Task: estimate the HSE06 result for Au at an interstitial site in zinc-blende GeSi (F-43m) (ordered structure, +1 charge state).
Answer: Au–Si distance to the 3 nearest Si neighbors 2.45 angstrom and Au–Ge distance to the 3 nearest Ge neighbors 2.54 angstrom